Calculated properties

| Formula | Space group | System | Functional | Remark | Result |
|---|---|---|---|---|---|
| Cu4C4N4TeSeS2 | Cm | - | r²SCANh | doubtful: it includes the strain energy of another functional's geometry | mixing energy relative to Cu$_2$C$_2$N$_2$SeS and Cu$_2$C$_2$N$_2$TeS in the Pm structure 1.436 meV per atom |
| Sb$_4$Te$_3$ | C2/m | Mo-for-Sb substitution (site 4 of 4), 1 in 24 | MS-B86bl | doubtful: it includes the strain energy of another functional's geometry | energy of substitution 0.8 eV |
| Sn3Ge3Si4 | Cm | neutral Ge vacancy (next to 1 Ge and 3 Si), 30-atom cell, from the pure elements | PBEsol | doubtful: a label or description may not fit the structure that was computed | E$_f$ 1.7 eV |
| ScSCl | Pmmn | freestanding sheet, 2 layers | HSE06+D3 | - | cleavage energy E$_{cl}$ 0.2 J/m² |
| Co$_3$SnGe$_2$ | P6/mmm | neutral Sn vacancy, 36-atom cell | PBEsol | - | DOS near E$_F$ (about ±0.4 eV) 0.795 states/eV per atom; spin polarization near E$_F$ -13.04 %; total spin moment m$_s$ of the cell 1.657 μ_B; maximum local spin moment 0.273 μ_B |
| GaCo$_6$Ta | P4/mmm | - | optPBE-vdW | - | magnetic moment per atom 0.6 μB/atom |
| La4PdPt3Si4 | C2 | - | r²SCAN | - | E$_f$ -1.2 eV/atom |
| CaZnIn | Pnma | neutral Ca vacancy, 24-atom cell | r²SCAN | - | average outward displacement of the defect's nearest neighbors -0.029 Å; max. displacement of host atoms 0.152 Å |
| Zn$_3$Ti$_3$N | Fd-3m | Hf-for-Ti substitution, 1 in 12 | r²SCAN | - | DOS near E$_F$ (about ±0.4 eV) 0.678 states/eV per atom |
| SiS$_2$ | P2$_1$/c | Sb-for-Si substitution, 1 in 12 | r²SCAN+D3(BJ) | - | total spin moment m$_s$ of the cell 1 μ_B; maximum local spin moment 0.201 μ_B |
| Ir$_3$Sc$_4$ | R-3m | - | PBEsol | - | DOS near E$_F$ (about ±0.2 eV) 0.582 states/eV per atom; shear modulus (VRH average) 54.56 GPa; E$_{Hill}$ 144.8 GPa; elastic constant C$_{11}$ 213.7 GPa; elastic constant C$_{12}$ 104.0 GPa; elastic constant C$_{13}$ 106.9 GPa |
| BiMg$_5$ | - | (10-10) thin film, about 8 Å thick ({11-20} on the underlying hexagonal axes) | LDA | - | workfunction 3.6 eV |
| Hg$_2$Mg$_3$Se$_5$ | I-4m2 | - | PBEsol | - | m$_h$* (harmonic average over directions) 0.270 m_e; shear modulus (VRH average) 14.55 GPa; E$_{Hill}$ 39.70 GPa; elastic constant C$_{11}$ 74.04 GPa; elastic constant C$_{12}$ 30.98 GPa |
| Mo$_3$NbS$_8$ | Cm | - | rev-vdW-DF2 | doubtful: it includes the strain energy of another functional's geometry | E$_f$ -1.1 eV/atom |
| GaMo$_2$C MAX phase | - | - | PBEsol | - | DOS near E$_F$ (about ±0.4 eV) 0.581 states/eV per atom |
| beta-USi$_2$ | - | (11-20) face, 10.0 Å film | LDA | doubtful: it includes the strain energy of another functional's geometry | surface energy γ 1.6 J/m² |